First-principles data

| Crystal | Case | Theory | Remark | Result |
|---|---|---|---|---|
| monoclinic zirconium dioxide | Te replacing O (Te_O), O site, CN = 4 (Zr), d_avg = 2.21 Å, M = 0 μB (q = +4), 1 μB (q = +3) | DD-r2SCAN | it has rearranged away from the named sites; one charge is never the lowest (negative U); an unsure charge correction; the host also self-traps holes; such values missed their lab check | vertical emission energy if radiative (hole capture at charge +3) 1.79 eV; vertical photoionization energy (hole release from charge +4) 4.74 eV |
| silicon | substitutional Ag atom (Ag_Si), charge -2, spin 1/2, about C1 symmetry, nucleus: Si with 4 Si at 2.34 to 2.37 Å, 5.92 Å from the atom with the most spin | DFT-HSE06 | the isotropic part lacks core polarization | principal ²⁹Si hyperfine value (smallest in size) -13.8 MHz; principal ²⁹Si hyperfine value (middle in size) -14.3 MHz; principal ²⁹Si hyperfine value (largest in size) -21.8 MHz |
| Mo + Lu system (two neutral atoms in free space) | classical trajectories on the repulsive branch of the lowest potential curve found, at the stated c.m. energy | scalar-relativistic ωB97M-V | not checked against measurements | momentum-transfer cross section (at 100 eV) 4.71 Å²; momentum-transfer cross section (at 300 eV) 3.14 Å²; momentum-transfer cross section (at 1000 eV) 1.85 Å²; momentum-transfer cross section (at 3000 eV) 1.04 Å² |
| clean (110) surface of molybdenum | reaction MoO2(acac)2 → MoO(acac)2* + O* (MoO2(acac)2 = bis(acetylacetonato)dioxomolybdenum) at a full inhibitor layer of acetylacetone (enol) (bound by Hacac → C5H7O2* + ½ H2; 3.3 per nm²), 1.54 nm² surface unit cell, gas-phase pressure of 10 Pa | transition-state theory on r2SCAN+rVV10 | not checked against measurements; from a constrained structure, not a true saddle; the inhibitors move aside, over an unknown barrier; the product can fall back, so it assumes a further step that takes 1 s; the top may be a constrained point on the way into the layer; with estimated vibrations | log10 of the net rate per site in s⁻¹, ignoring competing reactions (150 °C) -9.7; log10 of the net rate per site in s⁻¹, ignoring competing reactions (250 °C) -11.4; log10 of the net rate per site in s⁻¹, ignoring competing reactions (350 °C) -12.6 |
| bare GaAs(110) | surface Ga atom (bonded to 3 As, and to Cl of the adsorbate; 0.2 Å below the adsorbate-free surface's top heavy atom) beside reacted SiCl4 (split into Cl3Si (on As) and Cl (on Ga)), coverage 0.74 per nm² | r2SCAN ΔSCF on r2SCAN+rVV10 geometries | its lab check passed, but had no case like this; other products may be lower | core-level Ga 2p3/2 binding-energy shift (relative to the substrate's own line) 0.18 eV; initial-state part of the Ga 2p3/2 shift (relative to the substrate's own line) -0.19 eV; final-state (screening) part of the Ga 2p3/2 shift (relative to the substrate's own line) 0.37 eV |
| gaseous BCl2(OtBu)⁻ | doublet, anion of: (tert-butoxy)dichloroborane | ωB97X-D3(BJ) | the ion is at best metastable | Hirshfeld spin population on the tert-butoxo ligand 0.18 |
| the aqueous conversion of [Sr(C2H6O7P2)(H2O)5] (square antiprismatic, singlet, ligand bound by 1 alcohol OH and 2 phosphoryl O, protonated at coordinated alcohol O and phosphoryl O ×2) to [Sr(C2H6O7P2)(H2O)6] (dodecahedral, singlet, ligand bound by 1 alcohol OH and 1 phosphoryl O, protonated at coordinated alcohol O and phosphoryl O ×2) | balanced by liquid water; ligand, in any protonation state: 1-hydroxyethane-1,1-diphosphonate | ωB97M-V/SMD//B3LYP-D4 with no outer waters | not checked against measurements | standard Gibbs energy change at 25 °C 21.3 kJ/mol |
| wurtzite AlN with Zn on 8.33% of the cation sites and Si on 8.33% of the cation sites | (0001) film at 0% biaxial strain, one quasi-random Al40Zn4Si4N48 cell, single domain | DFT-PBEsol | not checked against measurements | elastic constant C11 368 GPa; elastic constant C12 135 GPa; elastic constant C13 107 GPa; elastic constant C33 352 GPa; elastic constant C44 105 GPa |
| clean (0001) surface of ruthenium | reaction Ru(dmpd)2 → C14H21Ru* + H* (by C-H scission; Ru(dmpd)2 = bis(2,4-dimethylpentadienyl)ruthenium) at a full inhibitor layer of bis(dimethylamino)dimethylsilane (bound by SiMe2(NMe2)2 → SiC6H17N2* + ½ H2; 1.9 per nm²), cell footprint 1.57 nm² | optB88-vdW//r2SCAN+rVV10 | not checked against measurements; the inhibitors move aside, over an unknown barrier | transition-state energy (relative to the separated reactants) 1.32 eV; activation barrier (from the adsorbed state) 2.26 eV; shift of the transition-state energy by the inhibitor (inhibited less uninhibited surface, each at its best site) 3.93 eV |
| hydroxylated α-Al2O3(0001) with 15.3 bridging OH/nm² | reaction O-H* + SiH(NMe2)3 → O-SiH(NMe2)2* + HNMe2 (first ligand exchange), cell cross-section 1.37 nm² parallel to the surface | HSE06-D3(BJ)//r2SCAN+rVV10 | not checked against measurements; a more strongly bound state lies off this path | adsorption energy before reaction (negative if bound) -0.81 eV |
| amorphous HfO2 with 6.7 OH groups/nm² | surface Hf atom (bonded to 6 O, and to F of the adsorbate; 3.8 Å below the adsorbate-free surface's top heavy atom) beside intact adsorbed HfF4, adsorbed at an areal density of 0.84/nm² | PBEsol ΔSCF on r2SCAN+rVV10 geometries | its lab check passed, but had no case like this; one small patch, and a learned potential made the glass; its calibration, in a metal, may not carry over; less sure for a transition metal in a compound | core-level Hf 4f7/2 binding energy (from the vacuum level of the adsorbate-free surface, calibrated to one measured line) 20.14 eV |
| the gas-phase ion-pair formation e⁻ + TaCl5(AsH3) → TaCl4(AsH3)⁺ + Cl⁻ + e⁻ | - | ωB97M-V//ωB97X-D3(BJ) | not checked against measurements | thermochemical threshold energy at 0 K 6.92 eV |
| lone Re atom on a substrate-free pristine 1T-SnS2 single layer | at the top of the penetration barrier | r2SCAN+rVV10 | - | deformation energy of the sheet 6.25 eV |
| N-site-doped GaN (P63mc, [Ge]/([Ge]+[N]) = 2.78%, N_Ge = 1.2×10²¹ cm⁻³) | neutral dopants on a regular lattice, r2SCAN cell of the dopant-free crystal, SOC off | LAK on r2SCAN geometries | not checked against measurements; the valence band edge is ill-defined | calculated mean energy of the lowest minority-spin impurity band in the gap (above the valence band edge) 0.80 eV; calculated bottom of the lowest minority-spin impurity band in the gap (above the valence band edge) 0.72 eV; calculated top of the lowest minority-spin impurity band in the gap (above the valence band edge) 0.82 eV; filling of the lowest minority-spin impurity band in the gap 100 %; share on Ge of the lowest minority-spin impurity band in the gap 30 %; share on Ge's neighbors of the lowest minority-spin impurity band in the gap 25 % |
| InGaZnO4:Sc (R3m, 25% substitution on the Zn site, [Sc] = 3.1×10²¹ cm⁻³) | crystal with separate Ga and Zn layers, neutral dopants in a periodic supercell, undoped r2SCAN lattice parameters, without SOC | DFT-r2SCAN | not checked against measurements | number of free electrons per dopant 1 |
| the reaction CH3CHOH* → CH2CHOH* + H* on Rh(111) | - | rev-vdW-DF2 | - | C-H distance in the transition state (breaking bond) 1.50 Å; magnitude of the transition state's imaginary frequency (rigid slab) 852 cm-1; net Bader charge on the adsorbate in the transition state -0.03 e; zero-point correction to the forward barrier -0.15 eV |